Q: What does LDA+U give for a (0001) slab of AmCl3 (americium(III) chloride) (P63/m, No. 176) (8.2 Å film)?
A: The E_vac − E_CBM is 5.54 eV.

Q: What does DFT (PBEsol) give for Bi substituting for Te in a sheet of WSTe (1 in 12)?
A: The E_vac − E_CBM is 4.65 eV.